First-principles data

HSE06 on r²SCAN geometries run on amorphous In-Ga-O with In:Ga = 1:2, O atom (bonded to 2 In and 2 Ga at 1.86 to 2.55 Å), undefected host, quenched structure no. 8 (remark: such values missed their lab check; a learned potential made the glass) finished: quadrupole coupling C_Q of ¹⁷O = 4.20 MHz
LAK with a full core hole on r²SCAN geometries run on amorphous multicomponent oxide with In, Ga and Zn cations in a mole ratio of 1:1:2, O atom (of a hydroxyl; neighbours Zn at 2.10 Å (which has 4 O), In at 2.18 Å (6 O), In at 2.35 Å (5 O); H at 0.996 Å; 1.0 Å from the defect) at interstitial H (charge +1; as a hydroxyl; nearest metals Zn at 2.2 Å, Zn at 2.5 Å, In at 2.6 Å, In at 2.8 Å and In at 2.8 Å), spectrum broadened by 1 eV, photon energies calibrated using the experimental ZnO peak (remark: such values missed their lab check; a learned potential made the glass) finished: onset of the O K-edge absorption (where the cross-section reaches 0.25 Mb) = 533.41 eV, centroid of the O K-edge absorption (over 528 to 548 eV) = 539.12 eV, peak energy of the O K-edge absorption (1st of 3 peaks) = 536.0 eV, peak energy of the O K-edge absorption (2nd of 3 peaks) = 538.5 eV, peak energy of the O K-edge absorption (3rd of 3 peaks) = 546.1 eV
BEEF-vdW on rescaled rev-vdW-DF2 geometries run on Zn on one Si site 5.4 Å below the Si-terminated C49-TiSi2(021) surface, a < c < b setting (remark: the same calculation in rev-vdW-DF2 missed its lab check on pure metals; the real surface would probably be partly covered by its own adatoms) finished: substitution energy (Zn taken from solid Zn, Si returned to solid Si) = 0.64 eV
LAK on r²SCAN geometries run on amorphous In-Ga-O with In:Ga = 2:1, O atom (bonded to 3 In; 3.44 Å from the defect) at interstitial H (charge -1; as H on metal; nearest metals In at 1.8 Å, In at 2.3 Å, Ga at 2.5 Å, In at 3.2 Å and Ga at 3.5 Å) (remark: such values missed their lab check; a learned potential made the glass; usually not the lowest form at this charge) finished: quadrupole coupling C_Q of ¹⁷O = 2.02 MHz
ωB97X-D3(BJ) run on transition state for conversion of Ta(CH3O)Cl4 and CH3OH into Ta(CH3O)2Cl3 and HCl by homogeneous vapor-phase protonolysis, singlet pathway finished: Ta-Cl distance (breaking bond) = 2.76 Å, Ta-Cl Mayer bond order (breaking bond) = 0.40, H-O distance (breaking bond) = 1.49 Å, H-O Mayer bond order (breaking bond) = 0.18, Ta-O distance (forming bond) = 1.98 Å, Ta-O Mayer bond order (forming bond) = 0.85
LAK on r²SCAN geometries run on amorphous In-Ga-Zn oxide (In:Ga:Zn = 3:1:2), O atom (bonded to 2 In and 2 Zn; 2.93 Å from the defect) at an O vacancy (charge +2; the missing O was bonded to 2 In and 1 Zn; nearest metals Zn at 2.2 Å, In at 2.3 Å, In at 2.4 Å, Zn at 2.7 Å and In at 3.0 Å) (remark: such values missed their lab check; a learned potential made the glass; includes a lasting rearrangement of the glass) finished: quadrupole coupling C_Q of ¹⁷O = 2.17 MHz
r²SCAN+rVV10 run on hydroxylated monoclinic HfO2(001), with 7.6 bridging OH per nm², reaction O-H* + O-BCl2* → (O)2BCl* + HCl (later ligand exchange; following O-H* + BCl3 → O-BCl2* + HCl; the grafted B is bonded to two O of the surface), lateral cell size 1.06 nm² (remark: the saddle covers only part of the step) finished: change in the cell's outward dipole (at the transition state, from the surface before the step) = -0.08 e Å
HSE06-D3(BJ)//r²SCAN+rVV10 run on otherwise unpassivated GaAs(110) surface, reaction PHC(CH3)3* → PH* + H* + CH2C(CH3)2(g) (β-hydride elimination; the group's β H atom goes to a surface As atom that is three or more bonds from its site) at two bonded surface atoms (Ga-PHC(CH3)3 and As-H), lateral cell area of 1.35 nm² (remark: not checked against measurements; a higher saddle may lie on the way) finished: activation barrier = 2.62 eV, reverse barrier (from an intermediate) = 1.32 eV
r²SCAN-D4/SMD//B3LYP-D4 run on the aqueous cleavage of the Si-C bond of Si(OH)3-CH3 (a cluster model of a low-k organosilicate) by HF, no further explicit waters, etchant at 1 mol/L, associative path (remark: this method missed its lab check; the change with temperature is unreliable) finished: log10 of the Eyring rate per bond in s⁻¹ (80 °C, 1 mol/L of etchant) = -8.9
HSE06 run on α-quartz SiO2, Li_i-Mg_Si, charge +1, spin 1, about C2 symmetry, nucleus: O with 2 Si at 1.59 to 1.64 Å, 2.52 Å from the atom with the most spin, mean of 2 alike (remark: the ground state is unsure) finished: isotropic ¹⁷O hyperfine coupling a = -0.91 MHz, axial ¹⁷O hyperfine coupling b (A∥ = a + 2b) = -4.97 MHz, quadrupole coupling eQVzz/h of ¹⁷O = -5.07 MHz, field-gradient asymmetry η = 0.34, net spin on the atom (in its Voronoi cell) = 0.051 electrons, net s spin on the atom (in its PAW sphere) = 0.001 electrons
rev-vdW-DF2 run on AlN(10-10) with OH and H coadsorbed one per site on all first-layer Al and N atoms respectively, band of the N-H stretch of hydrogen-bonded NH bonded to three Al (one mode per cell) at the reacting site after the step O-H* + HfCl4 → O-HfCl3* + HCl, A_cell = 0.9 nm² (remark: the product may have lower forms) finished: mean length of the stretching bonds = 1.042 Å
rev-vdW-DF2//r²SCAN+rVV10 run on HfF4 (100) surface, ligand transfer F* + AlCl(CH3)2 → CH3* + AlFCl(CH3), which hands CH3 to a top Hf atom (originally bonded to 6 F; already with 2 CH3 in place of as many F), A = 1.52 nm² per surface cell (remark: r2SCAN+rVV10 missed its lab check on barriers; a lower path may exist; the barrier may be largely the molecule's release from another site) finished: activation barrier (from the adsorbed state) = 2.08 eV, transition-state energy (relative to the separated reactants) = 0.82 eV
harmonic transition-state theory on RPBE//rev-vdW-DF2 run on reaction AlH(iPr-amd)* → AlH* + iPr-amd* on Al/Cu-terminated η2-CuAl(001) (axes b < c < a), iPr-amd: N,N'-diisopropylacetamidinate (remark: the barrier may be far too high, as the path may not begin at the reactant's lowest pose) finished: log10 of the forward rate constant in s⁻¹ (200 °C) = 5.9, log10 of the forward rate constant in s⁻¹ (300 °C) = 7.4, log10 of the forward rate constant in s⁻¹ (400 °C) = 8.5, log10 of the backward rate constant in s⁻¹ (300 °C, per site at unit coverages) = 2.7
rev-vdW-DF2 run on bare (-111) surface of the monoclinic polymorph of ZrO2, ordered monolayer of the carboxylic acid C7H5F9O2 (R-COOH → RCOO* + H*, R = 1H,1H,2H,2H-perfluorohexyl, H* on a surface anion) (remark: not checked against measurements; a small difference, which magnifies errors) finished: reaction energy per added molecule (on going from 2.25 to 3.38 per nm², negative if favourable) = -2.0 eV
RPBE//rev-vdW-DF2 run on reaction Pt(CH2CHCH2)2(g) → Pt(s) + 2 CH2CCH2(g) + H2(g) (remark: this method missed its lab check, putting depositions too far uphill) finished: electronic reaction energy = 1.91 eV, reaction free energy with each gas at 1 bar (200 °C) = 0.09 eV, reaction free energy with each gas at 1 bar (300 °C) = -0.22 eV, reaction free energy with each gas at 1 bar (400 °C) = -0.53 eV
r²SCAN-D4/SMD//B3LYP-D4 run on oxidation of SiF3-CH2SiH3 at its Si-C bond by HO2⁻ ion in water (cluster model of SiC or SiCO), stepwise oxidative pathway, 1 M etchant, 3 added explicit waters (remark: this method missed its lab check; no saddle was found, so a constrained structure stands in for it; in ωB97M-V/SMD it lies below a neighboring minimum, so is no barrier from that side) finished: Gibbs energy of the first transition state relative to the separated reactants (Si-O forms, 25 °C) = 20.0 kJ/mol
rev-vdW-DF2 on r²SCAN+rVV10 geometries run on one P atom on a suspended h-BN monolayer with a six-atom vacancy formed by removing one ring, at its landing site finished: net spin moment = 1 μB
LAK on r²SCAN geometries run on amorphous In-Zn-O with In:Zn = 2:1, In atom (with a share of the trapped electrons; neighbours O at 2.15, 2.15, 2.19 and 2.59 Å; nearest metal In at 2.78 Å; 3.63 Å from the defect) at interstitial H (charge -1; as a hydroxyl; nearest metals Zn at 2.4 Å, In at 2.5 Å, Zn at 2.8 Å, Zn at 2.8 Å and Zn at 2.9 Å) (remark: such values missed their lab check, which had only other elements; a learned potential made the glass; it may ionize in a larger cell; metals trap two of the electrons, and in HSE06 such forms are almost never as stable as charge +1; includes a lasting rearrangement of the glass) finished: quadrupole coupling C_Q of ¹¹⁵In = -401 MHz, field-gradient asymmetry η = 0.52
r2SCAN run on amorphous multicomponent oxide with In, Ga and Zn cations in a mole ratio of 1:4:1, 13 O atoms (those within 4 Å of the defect) at interstitial H (charge -1; as H on metal; nearest metals Ga at 1.7 Å, Zn at 1.8 Å, Ga at 2.8 Å, Ga at 3.0 Å and Ga at 3.1 Å) (remark: not checked against measurements; a learned potential made the glass; usually not the lowest form at this charge; without the cell's charged background, about 0.2 eV higher per unit of positive charge) finished: mean initial-state O 1s binding-energy shift (relative to the same atoms without the defect) = -0.22 eV
PBEsol on HSE06 geometries run on zircon-type ZrSiO4, P_Si-F_O, charge -1, spin 1/2, about C1 symmetry, nucleus: Zr with 1 F at 2.10 Å and 7 O at 2.17 to 2.33 Å, 3.47 Å from the atom with the most spin (remark: hardly checked against measurements for such a metal; this charge is never the stable one; much of the isotropic part may be the PAW potential's error; the isotropic part is numerically unsure by about 3 MHz; the orbital term is left out, and may be large; the isotropic part lacks core polarization) finished: isotropic ⁹¹Zr hyperfine coupling a = 28.8 MHz
HSE06 run on cubic BN, Va_B-O_N, charge +1, spin 3/2, about C3v symmetry, nucleus: N with 4 B at 1.56 to 1.57 Å, 2.41 Å from the atom with the most spin, mean of 6 alike (remark: a state with opposed spins is lower; not HSE06's ground state) finished: isotropic ¹⁴N hyperfine coupling a = 2.65 MHz, axial ¹⁴N hyperfine coupling b (A∥ = a + 2b) = 1.13 MHz, quadrupole coupling eQVzz/h of ¹⁴N = 0.42 MHz, field-gradient asymmetry η = 0.04, net spin on the atom (in its Voronoi cell) = 0.052 electrons, net s spin on the atom (in its PAW sphere) = 0.004 electrons
HISS run on O vacancy with 2 H atoms added near the interface between Al2O3 and Ge(001), 0.4 Å deep in a-Al2O3 from interface 1 (top (001) surface of Ge) (remark: one site in one model; the passivant doesn't stay bonded at the defect; includes a wider rearrangement of the stack; its rebonding leaves an atom further out short of a bond; the same calculation in HSE06 missed its lab check) finished: transition level above valence band of Ge (+2/0) = 0.31 eV
LAK on r²SCAN geometries run on diamond (Fd-3m) with Si on 3.12% of the C sites (5.5×10²¹ cm⁻³), periodic array of neutral dopants, at the undoped r2SCAN lattice, no spin-orbit coupling (remark: the same calculation in HSE06 missed its lab check) finished: calculated change in the band gap on doping (between the host-like band edges) = -0.316 eV
RPBE//r²SCAN+rVV10 run on clean Ag(111) surface, etch step ClF3(g) → ClF2 (on 3 Ag) + F (on 3 Ag) (ClF3 breaking its Cl-F bond), A = 1.15 nm² per surface cell (remark: not checked against measurements) finished: reaction energy (from the separated reactants to the product) = -3.22 eV
HSE06 run on Si, Na_i-Au_Si, lowest-energy configuration for each charge state (remark: the spin is unsure) finished: lowest principal value of the elastic dipole (positive if it expands the crystal) (charge +1, Fermi level at the valence band top) = 3.6 eV, middle principal value of the elastic dipole (positive if it expands the crystal) (charge +1, Fermi level at the valence band top) = 10.7 eV, highest principal value of the elastic dipole (positive if it expands the crystal) (charge +1, Fermi level at the valence band top) = 16.7 eV
HSE06 run on tetragonal SrTiO3 in I4/mcm, Sc_Ti-Na_Sr, charge -1, spin 1/2, about C1 symmetry, nucleus: Sr with 12 O at 2.63 to 2.88 Å, 2.87 Å from the atom with the most spin (remark: this charge is never the stable one; some of the distortion may be the host's own; the isotropic part lacks core polarization) finished: principal ⁸⁷Sr hyperfine value (smallest in size) = 2.65 MHz, principal ⁸⁷Sr hyperfine value (middle in size) = 3.16 MHz, principal ⁸⁷Sr hyperfine value (largest in size) = 3.31 MHz
HSE06 + one-dimensional multiphonon theory run on 4H-SiC, F_C-C_Si, hk configuration, Si(h) and C(k) sites, total magnetic moment 1 μ_B for q = 0 and 0 μ_B for q = -1 (remark: from an extrapolated curve; other routes probably dominate; such values missed their lab check badly, and real capture can be far faster) finished: direct multiphonon capture cross-section at 300 K (hole capture at charge -1) = 1.1e-23 cm², direct multiphonon capture cross-section at 150 K (hole capture at charge -1) = 3.1e-24 cm², direct multiphonon capture cross-section at 450 K (hole capture at charge -1) = 8.1e-23 cm², direct multiphonon capture coefficient at 300 K (hole capture at charge -1) = 1e-16 cm³/s, activation energy of the capture cross-section near 300 K (hole capture at charge -1) = 0.10 eV
rev-vdW-DF2 run on the reaction (CH3)2NNH2* → CH3N(CH2)NH2* + H* on Ru(0001) precovered with 2.9 tmm per nm², 1.02 nm² cell, tmm: trimethylenemethane (remark: this method missed its lab check on clean surfaces' barriers; the barrier may be too high, as the path starts above the reactants' lowest state) finished: activation barrier from the adsorbed reactant = 1.01 eV, energy of the transition state relative to the gas-phase reactant = 0.47 eV, energy of the transition state less that on the clean surface, both relative to the gas = 1.73 eV
PBEsol on HSE06+D3(BJ) geometries run on monolayer MoS2 capped with amorphous HfO2, O dangling bond (backed by two Hf) (charge 0; spin moment 1 μB; 1.2 Å into the amorphous HfO2 from the interface; nearest its centre are O at 0.0 Å, Hf at 2.1 Å and Hf at 2.2 Å) in a stack (remark: atoms' shifts narrowly missed their lab check; one small model of the interface) finished: initial-state Hf 4f binding-energy shift caused by the defect (one atom 3.9 Å from the defect's centre) = 0.03 eV, initial-state O 1s binding-energy shift caused by the defect (one atom 4.0 Å from the defect's centre) = -0.02 eV, initial-state O 1s binding-energy shift caused by the defect (one atom 4.1 Å from the defect's centre) = -0.06 eV
rev-vdW-DF2 run on the reaction CH3CH2CHCH2* → CH3CHCHCH2* + H* on Ir(100) (remark: this method missed its lab check) finished: activation barrier from the adsorbed reactant = 0.29 eV, energy of the transition state relative to the gas-phase reactant = -1.49 eV
HSE06 on r²SCAN geometries run on amorphous In-Ga-Zn oxide (In:Ga:Zn = 2:1:3), O atom (bonded to 2 In and 2 Zn; 3.04 Å from the defect) at an O vacancy (charge +2; the missing O was bonded to 2 In and 1 Zn; nearest metals In at 2.3 Å, In at 2.5 Å, Zn at 2.8 Å, Ga at 2.9 Å and Ga at 3.0 Å) (remark: such values missed their lab check; a learned potential made the glass) finished: quadrupole coupling C_Q of ¹⁷O = 4.09 MHz
harmonic transition-state theory on RPBE//rev-vdW-DF2 run on surface reaction AlH(CH3)2(ads) → Al(CH3)2(ads) + H(ads) on Al/Co-terminated CoAl(110) initially covered with CH3 at 6.6 per nm², lateral cell area: 0.91 nm² finished: log10 of the reaction probability per collision from the gas (300 °C, if the layer doesn't block it) = -2.6